{"compound": "orthorhombic SnHfGe2", "space_group": "Pmc21", "method": "DFT-PBEsol", "heat of formation [eV atom⁻¹]": 0.03}
{"compound": "tetragonal Ag8In", "space_group": "I4/mmm", "method": "SOGGA11", "heat of formation [eV atom⁻¹]": -0.03}